Simulation summary

CuSnZr in P6₃mc was studied in r²SCAN, where its DOS(EF) (with SOC) equals 0.38 per eV per atom.
Within r²SCAN, Cu₃Pt in I4/mmm is found to have a DOS(EF) (with SOC) of 0.32 per eV per atom and a cohesive energy with SOC of 4.34 eV per atom.
Within r²SCAN, Ru2Sb3Te in Pm is found to have a DOS(EF) (with SOC) of 0.20 per eV per atom.
Within r²SCAN, Sc2Ni2Sn in P4/mbm is found to have a DOS(EF) (with SOC) of 0.70 per eV per atom.
Ba2PdPt4In3 in P-4m2 was studied in r²SCAN, where its DOS(EF) (with SOC) equals 0.48 per eV per atom.
Within r²SCAN, AuCa₂Ni₂ in Immm is found to have a DOS(EF) (with SOC) of 0.47 per eV per atom.
Within r2SCAN+rVV10, LiPa₃Rb₄S₈ in R-3m is found to have a DOS(EF) (with SOC) of 0.69 per eV per atom.
PtRh₆W₅ in Immm was studied in r²SCAN, where its DOS(EF) (with SOC) equals 0.53 per eV per atom and its cohesive energy with SOC equals 6.39 eV per atom.